## Sc3CoIn3Ge2 (space group P31m), Pb substituting for Ge, 1 in 6
r²SCAN results
near-Fermi-level density of states (DOS, window half-width ≈ 0.4 eV): 0.432 states/eV per atom

## MoPt3Ni3 (space group P63/m), (0001) surface, 6.4 Å film
HSE06 results
work function Φ: 5.30 eV

## Mg4Pd5Au (space group P4/mmm)
PBEsol results
remark: without LO-TO splitting
highest-frequency Γ mode without LO–TO splitting: 322 cm⁻¹

## RuRh4Al5 (space group P4/mmm), (110) surface, 8.4 Å film
r²SCAN results
near-Fermi-level density of states (DOS, window half-width ≈ 0.2 eV): 0.475 states/eV per atom

## L12 TiIr3 (space group Pm-3m)
sX-LDA results
near-Fermi-level density of states (DOS, window half-width ≈ 0.4 eV): 0.542 states/eV per atom

## Ti3PtO (space group No. 140), Zr_Ti (15-fold site), doped with 16.7% zirconium
PBEsol+DMFT results
largest screened d-shell local moment in the paramagnetic phase: 0.323 μB
maximum instantaneous local moment of a d shell: 1.622 μB

## LaIrAl3 (space group No. 107), (100) face, t_film = 6.4 Å
MGGAC results
near-Fermi-level density of states (DOS, window half-width ≈ 0.2 eV): 0.650 states/eV per atom

## Ta4MnSi (space group No. 124), (101) face, t_film = 3.9 Å
PBEsol+DMFT results
largest screened d-shell local moment in the paramagnetic phase: 0.459 μB
maximum instantaneous local moment of a d shell: 2.007 μB
m*/m_band: 1.148

## Cs2MoOF5 (space group No. 107), (100) face, t_film = 12.9 Å
HSE06 results
electron affinity: 2.73 eV

## YSc2In2N5 (space group No. 139)
HSE06 results
calculated smallest direct gap: 1.718 eV

## In2CrMnO6 (space group No. 1), V_O[0] (site 2 of 6), 30 atoms per supercell
optB88-vdW results
total spin moment per cell: 21 μB
largest local magnetic moment (spin contribution): 4.151 μB

## MnPtGe (space group No. 187), (11-20) face, t_film = 6.4 Å
MACE-MPA-0 (machine-learned potential) results
surface energy σ: 1.21 J m⁻²

## Sc2InSe (space group No. 194), (11-20) face, t_film = 3.6 Å
BEEF-vdW results
remark: doubtful: it includes the strain energy of another functional's geometry
surface energy σ: 0.93 J m⁻²

## Sc6RuP2 (space group No. 157), H_i[0], 27-atom supercell, referenced to the pure elements
HSE06 results
remark: doubtful: it includes the strain energy of another functional's geometry
formation energy E_f: -0.97 eV

## Hf9In2Al (space group No. 123), Al_In[0], 24 atoms per supercell
OFR2 results
near-Fermi-level density of states (DOS, window half-width ≈ 0.4 eV): 0.855 states/eV per atom

## Rb2NaIrBr6 (space group No. 164), (10-10) face, t_film = 12.7 Å
PET-OMAD-S+D3(BJ) (machine-learned potential) results
surface energy σ: 0.24 J m⁻²